Mg<sub>2</sub>CoCr<sub>3</sub>S<sub>8</sub> (space group #166) was studied in Boltzmann equation in r2SCAN (remark: without scattering by spins), where its lattice thermal conductivity anisotropy ratio κ<sub>max</sub>/κ<sub>min</sub> at room temperature (BTE, r2SCAN) equals 1.03, its lattice contribution to the thermal conductivity along the least conducting axis at room temperature, calculated by solving the BTE with the r²SCAN functional equals 19.98 W/(m·K) and its lattice thermal conductivity (κ<sub>xx</sub> + κ<sub>yy</sub> + κ<sub>zz</sub>)/3 at room temperature in r2SCAN equals 20.19 W/(m·K).
Within r2SCAN+rVV10, MgBe<sub>2</sub>As<sub>2</sub> (space group #164) is found to have a volume per atom of 15.8 Å³/atom.
orthorhombic DyFe2B2 (space group #70) was studied in r²SCAN (remark: 4f levels left out), where its calculated electronic band gap equals 0.00 eV.
Cu<sub>2</sub>GeTe<sub>2</sub>Se (space group #36) was studied in HSE, where its calculated electronic band gap equals 0.43 eV.
InGaSeS<sub>2</sub> (space group #36) was studied in r2SCAN+rVV10, where its net spin moment equals 0.00 μB/atom.
Within r²SCAN, Mg7Ag2 (space group P-3m1) is found to have a net spin moment of 0.00 μB/atom.
Ag<sub>2</sub>BeSiSe<sub>4</sub> (space group #82) was studied in r2SCAN+rVV10, where its density equals 5.36 g/cm³, its decomposition energy ΔE<sub>d</sub> (compound minus competing phases) equals 19 meV atom⁻¹ and its E<sub>coh</sub> equals 3.70 eV/atom.
HfVSi (space group #129) was studied in r²SCAN, where its width of the energy window where the principal components of Re ε differ in sign equals 0.00 eV, its chroma in the L*a*b* color space equals 2, its color coordinate L* equals 79, its a* (+ red, − green) equals -1, its b* color value (+ yellow, − blue) equals 2 and its lowest plasma energy E<sub>p</sub> over electric-field directions equals 2.84 eV.
La<sub>5</sub>IrS<sub>4</sub> (space group #139) was studied in r²SCAN, where its incompressibility equals 80 GPa.
Within r2SCAN+U, Cs2KCuF6 (space group Fm-3m) is found to have a density of 4.48 g/cm³ and a decomposition energy ΔE<sub>d</sub> (compound minus competing phases) of -43 meV atom⁻¹.
Ga<sub>4</sub>SnO<sub>8</sub> (space group #12) was studied in r²SCAN, where its shear modulus μ equals 73 GPa and its Young's modulus equals 190 GPa.
Within r²SCAN, La<sub>2</sub>Co<sub>2</sub>Br (space group #187) is found to have an E<sub>form</sub> of -0.73 eV/atom.
Within r2SCAN+rVV10, Nd3InC (space group Pm-3m) is found to have a shear modulus μ of 51 GPa and a Young's modulus of 122 GPa.
Within phonons at Γ and the response to a field (r2SCAN+rVV10), AgInGeSe<sub>4</sub> (space group #82) is found to have an ε<sub>static</sub> as supplied to AMSET of 10.8 and an effective POP energy of 22 meV.
Within r²SCAN, MgGa<sub>3</sub> (space group #221) is found to have a volume per atom of 17.8 Å³/atom.
the (100) La<sub>2</sub>(CN<sub>2</sub>)<sub>3</sub> surface (space group #12) was studied in r²SCAN, where its E<sub>surf</sub> equals 0.43 J m⁻².